First-principles data

binary-encounter-Bethe (BEB) theory on Hartree-Fock orbitals with an ωB97M-V threshold run on gaseous ZrHCl2, name: dichlorohydridozirconium (remark: not checked against measurements; Hartree-Fock's electronic state may differ from DFT's) finished: Maxwell-averaged electron ionisation rate coefficient ⟨σv⟩ at T_e = 2 eV = 3.7e-16 m³/s, Maxwell-averaged electron ionisation rate coefficient ⟨σv⟩ at T_e = 3 eV = 2.7e-15 m³/s, Maxwell-averaged electron ionisation rate coefficient ⟨σv⟩ at T_e = 5 eV = 1.7e-14 m³/s, Maxwell-averaged electron ionisation rate coefficient ⟨σv⟩ at T_e = 10 eV = 8.3e-14 m³/s
PBE0-D3(BJ)//ωB97X-D3(BJ) run on gaseous SOBr, name: bromooxosulfur (remark: not checked against measurements) finished: vertical IE = 9.66 eV, adiabatic ionization energy = 9.49 eV, vertical electron affinity EA_v = 1.52 eV
RPBE + harmonic transition-state theory run on Ni (Fm-3m), O diffusing interstitially, ferromagnetic state, at 1 bar H2O and 1 bar H2, dilute-solution approximation, ignoring compound formation (remark: this method missed its lab check on diffusivities) finished: log₁₀[Φ/(atoms m⁻¹ s⁻¹)] at 100 °C = -29.0, log₁₀[Φ/(atoms m⁻¹ s⁻¹)] at 400 °C = -6.9, log₁₀[Φ/(atoms m⁻¹ s⁻¹)] at 800 °C = 3.5
one-shot HSE06 on r2SCAN+rVV10 orbitals and geometries run on 5-cation-layer unsupported (110) slab of polar Pmn2_1 HfO2, indexed with a = 3.4 Å, b = 5.1 Å, c = 3.8 Å, 2 × (O → 2 F) per 47 Å² surface cell on each side (remark: not checked against measurements; the k-mesh can miss a band edge) finished: ionisation potential averaged over the two faces = 9.49 eV, electron affinity E_vac − E_C (avg. of both sides) = 3.76 eV, computed energy band gap (counting any surface states) = 5.73 eV
optB88-vdW//rev-vdW-DF2 run on HBr_ads → Br_ads + H_ads on Al3Ti(110), Al-terminated (remark: not checked against measurements) finished: ΔE_rxn (species adsorbed separately) = -1.43 eV
rev-vdW-DF2//r2SCAN+rVV10 run on phenol adsorbed on hydroxylated monoclinic ZrO2(-111), with 4.5 bridging OH per nm², molecularly adsorbed at 0.75 per nm² (remark: not checked against measurements; at best metastable, as a reacted form is lower in r2SCAN+rVV10; a bond of the surface opens) finished: E_ads (negative for stable adsorption) = -1.43 eV
ωB97M-V//ωB97X-D3(BJ) run on gas-phase dissociation Mo(EtCp)(CO)2(NO)⁻ → Mo(EtCp)(CO)(NO)⁻ + CO (remark: not checked against measurements) finished: dissociation energy at 0 K = 1.40 eV
r²SCAN run on B2 NiAl (Pm-3m), In on Ni's site (remark: not checked against measurements) finished: diagonal component of the isotropic elastic dipole tensor, P_11 = P_22 = P_33 (positive for lattice expansion) = 15.1 eV